Simulation summary

With DFT-LDA, we obtain for Pd3Te8 (R-3, No. 148) a density of states within about 0.4 eV of the Fermi level of 0.536 states/eV per atom.

With DFT (PBEsol), we obtain for CdBiAsO5 (P-1, No. 2) ((001)-plane biaxial strain: -1.5%) an energy relative to the unstrained cell of 2.672 meV/atom and a mean in-plane stress, positive in tension of -1.759 GPa.

Calculations on Y2HfZrRh12 (I4/mmm, No. 139) with PET-OMat-S (machine-learned potential) yield an elastic constant C44 of 112.6 GPa, a Poisson's ratio (Hill average) of 0.289, a longitudinal speed of sound in a polycrystal of 5.077 km/s, a transverse speed of sound in a polycrystal of 2.764 km/s and an elastic Debye temperature of 364.9 K.

With hybrid DFT (HSE06), we obtain for PbHg2ZnTe4 (R3m, No. 160) a formation energy of -0.3 eV/atom.